Simulation summary

La2Ca2Sb2N (I4/mmm, no. 139)
functional: r²SCAN+rVV10
CIELAB lightness: 65
color coordinate a*: -3
CIELAB b* (+ yellow, − blue): -2
chroma (C*ab): 4

SrIrSb (Pnma)
functional: r2SCAN
CIELAB lightness: 68
color coordinate a*: 8
CIELAB b* (+ yellow, − blue): 7
chroma (C*ab): 10

AlCa (I4/mmm, no. 139)
functional: r2SCAN
CIELAB lightness: 82
color coordinate a*: -2
CIELAB b* (+ yellow, − blue): 4
chroma (C*ab): 5

La3Ni2Rh7 (R-3m)
functional: r2SCAN
CIELAB lightness: 82
color coordinate a*: 2
CIELAB b* (+ yellow, − blue): 4
chroma (C*ab): 4

Ca2Cu7Ga3 (P2/m)
functional: r2SCAN
CIELAB lightness: 83
color coordinate a*: 6
CIELAB b* (+ yellow, − blue): 11
chroma (C*ab): 12

CaLaCu2 (P21/m)
functional: r2SCAN
CIELAB lightness: 81
color coordinate a*: -1
CIELAB b* (+ yellow, − blue): 11
chroma (C*ab): 11

Ir3Ni2Mg3B (P-62m, no. 189)
functional: r2SCAN
CIELAB lightness: 78
color coordinate a*: 0.00
CIELAB b* (+ yellow, − blue): 2
chroma (C*ab): 2

InPd2Zr3 (P4/mmm, no. 123)
functional: r2SCAN
CIELAB lightness: 76
color coordinate a*: 2
CIELAB b* (+ yellow, − blue): 13
chroma (C*ab): 13

La4As3S (Cmmm)
functional: r²SCAN+rVV10
CIELAB lightness: 62
color coordinate a*: 1
CIELAB b* (+ yellow, − blue): 1
chroma (C*ab): 1

InAu4Y2Ca (R-3m, no. 166)
functional: r2SCAN
CIELAB lightness: 82
color coordinate a*: -1
CIELAB b* (+ yellow, − blue): 7
chroma (C*ab): 7

Zn7PtBa2 (P-4m2, no. 115)
functional: r2SCAN
CIELAB lightness: 83
color coordinate a*: 2
CIELAB b* (+ yellow, − blue): 3
chroma (C*ab): 4

Rh2Y5Te (I4/mcm, no. 140)
functional: r2SCAN
CIELAB lightness: 74
color coordinate a*: 2
CIELAB b* (+ yellow, − blue): 3
chroma (C*ab): 4